DFT results

tetragonal Ga₈Pd₂Ru₆La [I4/mmm] | a learned potential, quasi-harmonic to first order, on a structure that the potential relaxed and DFT didn't | αc (300 K, MLIP): 16.5 ppm/°C
hexagonal Ti₂P [P-62m] | r2SCAN meta-GGA | formation energy per atom: -1.15 eV atom⁻¹
orthorhombic SnInSeCl [Pmn2₁], start: r²SCAN | G0W0@r²SCAN | smallest vertical quasi-particle gap at the G₀W₀ level with an r²SCAN reference: 1.66 eV | ΔEg (direct minus fundamental, G0W0 from r²SCAN): 0.17 eV
hexagonal PdLaP [P6₃/mmc] | r2SCAN meta-GGA | minimum plasma energy ħω_p over all directions: 0.83 eV | free-carrier plasma frequency along the direction where it is highest: 1.84 eV | vF (rms): 3.82 10⁵ m/s | ρλ: 84.2 10⁻¹⁶ Ω m² | best-axis ρλ product: 64.9 10⁻¹⁶ Ω m² | ρλ figure of merit along the least favorable axis: 207.0 10⁻¹⁶ Ω m²
NbVB4 [P6/mmm] | r2SCAN meta-GGA | resistivity ρ at 300 K: 10.5 micro-ohm cm
half-Heusler RhScTe | r2SCAN meta-GGA | mean atomic volume: 20.6 Å^3/atom
tetragonal Bi₃Ba₂Li [I4mm] | r²SCAN+rVV10, from the optical spectrum | plasma frequency ωp of the free electrons: 4.69 eV
RbSr2Nb3O10 [P4/mmm] | a calculation of effective masses (r²SCAN on HSE06's structure, without spin-orbit coupling) (remark: or more) | largest principal value of the conduction-band effective mass tensor: 50 m₀ | maximum eigenvalue of the hole effective-mass tensor: 50 m₀